{"formula": "PbTe", "sg": "#63", "expt.": "PbTe (halite type, Fm-3m): density = 8.27 g/cm³ (X-ray density)", "xc": "PBEsol", "volumetric mass density [g/cm³]": 8.183, "average nearest-neighbour interatomic distance [Å]": 3.239, "cell length a [Å]": 4.498, "b [Å]": 7.744, "cell parameter along the c axis [Å]": 7.801, "closest interatomic contact involving lead [Å]": 3.239}
{"formula": "Lu2GaAlO6", "sg": "R3", "xc": "PBEsol", "volumetric mass density [g/cm³]": 8.010, "average nearest-neighbour interatomic distance [Å]": 1.993, "cell parameter along the c axis [Å]": 13.98}
{"formula": "ReSSe", "sg": "R3m", "xc": "PBE+D3(BJ)", "volumetric mass density [g/cm³]": 9.231, "average nearest-neighbour interatomic distance [Å]": 2.436, "cell length a [Å]": 3.127, "cell parameter along the c axis [Å]": 18.94, "⟨d⟩ from the Re site to its 6 NNs [Å]": 2.472}
{"formula": "In₆As", "sg": "#166", "xc": "PBE", "volumetric mass density [g/cm³]": 5.277, "average nearest-neighbour interatomic distance [Å]": 2.726, "cell length a [Å]": 8.979, "cell parameter along the c axis [Å]": 20.66, "⟨d⟩ from the In site to its 6 NNs [Å]": 3.029}
{"formula": "PbSiGe2", "sg": "Ima2", "case": "Ima2 order", "xc": "PBEsol", "volumetric mass density [g/cm³]": 6.077, "average nearest-neighbour interatomic distance [Å]": 2.488, "cell length a [Å]": 8.368, "b [Å]": 8.426, "cell parameter along the c axis [Å]": 11.80}
{"formula": "Na2AgBiSb2", "sg": "P-4m2", "xc": "PBEsol", "volumetric mass density [g/cm³]": 5.911, "average nearest-neighbour interatomic distance [Å]": 3.087, "cell length a [Å]": 4.682, "cell parameter along the c axis [Å]": 7.771, "⟨d⟩ from the Na site to its 9 NNs [Å]": 3.431}
{"formula": "CaAl₂HfO₆", "sg": "#155", "xc": "PBEsol", "volumetric mass density [g/cm³]": 6.258, "average nearest-neighbour interatomic distance [Å]": 1.931, "cell length a [Å]": 5.205, "cell parameter along the c axis [Å]": 12.50, "⟨d⟩ from the Ca site to its 3 NNs [Å]": 2.223}
{"formula": "spinel CdCr₂Se₄", "expt.": "density = 5.68 g/cm³ (spinel), a = 10.721 Å (spinel)", "xc": "PBEsol", "volumetric mass density [g/cm³]": 5.812, "average nearest-neighbour interatomic distance [Å]": 2.527, "cell length a [Å]": 10.68, "⟨d⟩ from the Se site to its 4 NNs [Å]": 2.536}
{"formula": "MoIrSe₂Te₂", "sg": "#10", "xc": "PBE", "volumetric mass density [g/cm³]": 8.595, "average nearest-neighbour interatomic distance [Å]": 2.600, "cell length a [Å]": 5.355, "b [Å]": 3.917, "cell parameter along the c axis [Å]": 6.468, "lattice angle β of the conventional cell [deg]": 92.99}
{"formula": "ordered ZnS₀.₅Te₀.₅", "sg": "#115", "xc": "PBE", "volumetric mass density [g/cm³]": 4.917, "average nearest-neighbour interatomic distance [Å]": 2.470, "cell length a [Å]": 4.118, "cell parameter along the c axis [Å]": 5.784, "⟨d⟩ from the Zn site to its 4 NNs [Å]": 2.520}
{"formula": "Sn3SiSe8", "sg": "Pmmm", "xc": "PBE", "volumetric mass density [g/cm³]": 5.166, "average nearest-neighbour interatomic distance [Å]": 2.627, "cell length a [Å]": 3.919, "b [Å]": 9.079, "cell parameter along the c axis [Å]": 9.179, "d_avg (Se site to first-shell neighbours) [Å]": 2.734}
{"formula": "Ag₂HOI", "sg": "#62", "xc": "PBEsol", "volumetric mass density [g/cm³]": 5.875, "average nearest-neighbour interatomic distance [Å]": 1.826, "b [Å]": 5.789, "cell parameter along the c axis [Å]": 6.579, "⟨d⟩ from the Ag site to its 2 NNs [Å]": 2.365}
{"formula": "Y2TiAlO6", "sg": "Fm-3m", "xc": "PBE", "volumetric mass density [g/cm³]": 5.257, "average nearest-neighbour interatomic distance [Å]": 2.032, "cell length a [Å]": 7.609, "⟨d⟩ from the Ti site to its 6 NNs [Å]": 1.948}
{"formula": "AlB₃As₂P₂", "sg": "#25", "xc": "PBE+D3(BJ)", "volumetric mass density [g/cm³]": 3.144, "average nearest-neighbour interatomic distance [Å]": 1.956, "cell length a [Å]": 3.404, "b [Å]": 6.865, "cell parameter along the c axis [Å]": 6.130, "d_avg (As site to first-shell neighbours) [Å]": 2.001}
{"formula": "CdMn2SnO6", "sg": "P-3m1", "xc": "PBEsol", "volumetric mass density [g/cm³]": 6.163, "average nearest-neighbour interatomic distance [Å]": 1.951, "cell length a [Å]": 3.429, "cell parameter along the c axis [Å]": 11.56, "⟨d⟩ from the Sn site to its 8 NNs [Å]": 2.273}
{"formula": "ordered SnSe₀.₅Te₁.₅", "sg": "#6", "xc": "r2SCAN", "volumetric mass density [g/cm³]": 5.974, "average nearest-neighbour interatomic distance [Å]": 2.842, "cell length a [Å]": 6.380, "b [Å]": 4.189, "cell parameter along the c axis [Å]": 7.439, "lattice angle β of the conventional cell [deg]": 102.2}
{"formula": "simple cubic As", "expt.": "As (grey, R-3m): density = 5.78 g/cm³ (293 K)", "xc": "PBE", "volumetric mass density [g/cm³]": 6.092, "average nearest-neighbour interatomic distance [Å]": 2.733, "cell length a [Å]": 2.733, "⟨d⟩ from the As site to its 6 NNs [Å]": 2.733}
{"formula": "ScGaO₃", "sg": "#62", "xc": "PBE", "volumetric mass density [g/cm³]": 5.185, "average nearest-neighbour interatomic distance [Å]": 2.006, "cell length a [Å]": 5.381, "b [Å]": 7.644, "cell parameter along the c axis [Å]": 5.066, "closest interatomic contact involving gallium [Å]": 1.966}
{"formula": "CaPd₂As₂", "sg": "#139", "expt.": "a = 4.299, c = 10.102 Å", "xc": "PBE", "volumetric mass density [g/cm³]": 6.869, "average nearest-neighbour interatomic distance [Å]": 2.681, "cell length a [Å]": 4.357, "cell parameter along the c axis [Å]": 10.26, "⟨d⟩ from the Ca site to its 16 NNs [Å]": 3.344}
{"formula": "ordered MgMnS₀.₅Se₀.₅Te", "sg": "#99", "xc": "rev-vdW-DF2", "remark": "not the ground state", "volumetric mass density [g/cm³]": 4.959, "average nearest-neighbour interatomic distance [Å]": 2.626, "cell length a [Å]": 3.959, "cell parameter along the c axis [Å]": 11.21, "d_avg (Mn site to first-shell neighbours) [Å]": 2.741}
{"formula": "LiTaO₃", "sg": "#167", "expt.": "a = 5.22, c = 13.763 Å (trigonal); LiTaO3 (3m, R3c): density = 7.45 g/cm³ (single crystal)", "xc": "PBEsol", "volumetric mass density [g/cm³]": 7.392, "average nearest-neighbour interatomic distance [Å]": 1.971, "cell length a [Å]": 5.183, "cell parameter along the c axis [Å]": 13.66, "⟨d⟩ from the Ta site to its 6 NNs [Å]": 1.981}
{"formula": "WS₂", "sg": "#160", "expt.": "density = 7.73 g/cm³ (3R), a = 3.16, c = 18.45 Å (3R)", "xc": "PBE+D3(BJ)", "volumetric mass density [g/cm³]": 7.912, "average nearest-neighbour interatomic distance [Å]": 2.408, "cell length a [Å]": 3.156, "cell parameter along the c axis [Å]": 18.10, "closest interatomic contact involving tungsten [Å]": 2.407}
{"formula": "YAlN₂", "sg": "#156", "xc": "PBE", "volumetric mass density [g/cm³]": 4.157, "average nearest-neighbour interatomic distance [Å]": 2.021, "cell length a [Å]": 3.461, "cell parameter along the c axis [Å]": 16.62, "⟨d⟩ from the Y site to its 4 NNs [Å]": 2.212}
{"formula": "fcc Ir", "sg": "#225", "expt.": "density = 22.42 g/cm³ (at STP), a = 3.84 Å (fcc, 298 K)", "xc": "PBEsol", "volumetric mass density [g/cm³]": 22.73, "average nearest-neighbour interatomic distance [Å]": 2.708, "cell length a [Å]": 3.830, "⟨d⟩ from the Ir site to its 12 NNs [Å]": 2.708}
{"formula": "BaCaZrSnO₆", "sg": "#216", "xc": "PBE", "volumetric mass density [g/cm³]": 5.635, "average nearest-neighbour interatomic distance [Å]": 2.240, "cell length a [Å]": 8.290, "⟨d⟩ from the Ca site to its 12 NNs [Å]": 2.931}
{"formula": "NaScPd₆O₈", "sg": "#200", "xc": "PBEsol", "volumetric mass density [g/cm³]": 7.548, "average nearest-neighbour interatomic distance [Å]": 2.071, "cell length a [Å]": 5.683}
{"formula": "ordered K₀.₅Rb₀.₅Au", "sg": "#225", "case": "-0.8% (001) biaxial strain", "xc": "PBE", "volumetric mass density [g/cm³]": 6.252, "average nearest-neighbour interatomic distance [Å]": 3.550, "minimum first-shell coordination distance d_min of K [Å]": 3.550, "maximum first-shell K–neighbour separation r_max [Å]": 3.550, "out-of-plane strain normal to (001) [%]": 0.571}
{"formula": "Zr₂VCN₂", "sg": "#156", "xc": "PBE", "volumetric mass density [g/cm³]": 6.731, "average nearest-neighbour interatomic distance [Å]": 2.207, "cell length a [Å]": 3.197, "cell parameter along the c axis [Å]": 7.620, "⟨d⟩ from the Zr site to its 6 NNs [Å]": 2.277}
{"formula": "rock-salt SnTe", "sg": "Fm-3m", "expt.": "density = 6.45 g/cm³ (298 K), a = 6.327 Å (β, cubic)", "xc": "PBEsol", "volumetric mass density [g/cm³]": 6.620, "average nearest-neighbour interatomic distance [Å]": 3.138, "cell length a [Å]": 6.275, "⟨d⟩ from the Sn site to its 6 NNs [Å]": 3.138}
{"formula": "PbCl₂", "sg": "#225", "expt.": "PbCl2 (cotunnite, Pnma): density = 5.98 g/cm³", "xc": "PBEsol", "volumetric mass density [g/cm³]": 5.568, "average nearest-neighbour interatomic distance [Å]": 2.998, "cell length a [Å]": 6.923, "⟨d⟩ from the Pb site to its 8 NNs [Å]": 2.998}
{"formula": "Ni₃AgCu₂Bi₂", "sg": "#25", "xc": "PBE", "volumetric mass density [g/cm³]": 10.57, "average nearest-neighbour interatomic distance [Å]": 2.630, "cell length a [Å]": 4.240, "b [Å]": 5.946, "cell parameter along the c axis [Å]": 5.168, "⟨d⟩ from the Bi site to its 12 NNs [Å]": 2.918}
{"formula": "ZrNbTi₂Ge₂Si₆", "sg": "#5", "xc": "r2SCAN", "volumetric mass density [g/cm³]": 5.397, "average nearest-neighbour interatomic distance [Å]": 2.577, "cell length a [Å]": 8.724, "b [Å]": 8.489, "cell parameter along the c axis [Å]": 4.933, "lattice angle β of the conventional cell [deg]": 90.09}